Computed values

Crystal & Case & Method & Remark & Result \\
\hline
thermal atomic layer deposition of rhodium from [Rh(C₂H₄)₂(acac)] and NH₃ on the Rh(111) surface & doses: 10 Pa for 2 s then 100 Pa for 10 s, with 5 s purges, acac: acetylacetonate & a mean-field microkinetic model on optB88-vdW//rev-vdW-DF2 (worse than guessing on published processes) & this model missed its lab check; the model has no sink for the precursor's carbon, so any that stays limits growth; saturation is unsure, as dense layers rebuild the surface; self-limited growth, with solid C favoured & net Rh atom uptake per ALD cycle at 300 °C 0.46 atoms/nm² \\
intermediate minimum on the potential energy surface for the gas-phase ligand exchange ScBr₃ + Al(CH₃)₃ → Sc(CH₃)Br₂ + Al(CH₃)₂Br & singlet, with both the old and the new bonds & ωB97X-D3(BJ) & - & scissile Sc–Br bond distance 2.53 angstrom; Mayer bond order of the Sc–Br bond broken in the reaction 0.75; scissile Al–C bond distance 2.09 angstrom; Mayer bond order of the Al–C bond broken in the reaction 0.62; Sc–C distance (bond formed in the reaction) 2.25 angstrom; Mayer bond order for the scandium–carbon bond established in the course of the reaction 0.61 \\